Simulation summary

ZnAgMg [Imma], wavelength: 350, thickness: 10 by PBEsol -> b* 0.00, chroma in the L*a*b* color space 3, solar absorptivity of a planar surface 24 %, daylight transmittance at a film thickness of 10 nm 23 %, bandwidth of hyperbolic dispersion 0.00 eV, reflectivity difference ΔR between polarisations at λ = 350 nm 2 points